First-principles data

LDA gives tetragonal lanthanum cobalt palladium carbide (La2CoPdC) (#123) an average DOS within approximately ±0.4 eV of the Fermi level of 0.543 states/eV per atom.

HSE06 gives tetragonal Zr4FeNi intermetallic (#97) an average DOS within approximately ±0.4 eV of the Fermi level of 0.707 states/eV per atom.

PBEsol gives Bi substituting for Si in Co2PdSi2 (P4/mbm) (1 in 12) an average DOS within approximately ±0.4 eV of the Fermi level of 0.558 states/eV per atom.

HSE06 predicts that Ag substituting for Hf in HfCoSi (Pnma) (1 in 8) has an average DOS within approximately ±0.4 eV of the Fermi level of 0.392 states/eV per atom.